{"compound": "diffusion of the pair of substitutional Si and a vacancy on Al sites along the Σ3 (112)[1-10] symmetric tilt grain boundary in CsCl-type RhAl", "method": "RPBE", "remark": "not checked against measurements", "ΔE_seg (reference: same defect in bulk RhAl, negative = segregation favored) [eV]": 0.03}